Calculated properties

formula, space group, system, method, ionization energy [eV]
(100) Rb2NaLaF6 surface, "I4/m, #87", 12.7 Å thick, GGA-PBEsol, 6.4
(101) tricalcium aluminate surface, "I4/mmm, #139", 10.8 Å thick, r²SCAN, 5.0
(010) Cd2HgO3 surface, "Imm2, #44", 10.8 Å thick, r²SCAN, 5.8
Ta2S3, -, "(110)-cut slab, roughly 11 Å in thickness, outermost Ta sites occupied by V", GGA-PBEsol, 3.5
Ge5Si, P-62m, "(10-11) surface, 8.8 Å film, hydrogen-capped", r²SCAN, 4.8
(110) CuBO2 surface, "I-42d, #122", 15.2 Å thick, LDA, 5.0
BaH4O2Br2, C2/c, "(001) surface, 7.6 Å film", GGA-PBEsol, 6.6
Fe2PVO7, -, "(010) film, about 8 Å thick ({11-20} on the underlying hexagonal axes), with S for the outermost O", HISS, 7.1
(110) RbSnCl2I surface, "P2_1/m, #11", 9.2 Å thick, HSE12, 6.8
(100) Cd3Zn2SeTe4 surface, "Imm2, #44", 8.8 Å thick, MS0, 5.4
CaFeCoC2, I-4m2, "(100) surface, 6.8 Å film", r²SCAN, 4.3
(100) KCd2F5 surface, "Immm, #71", 3.5 Å thick, HISS, 9.0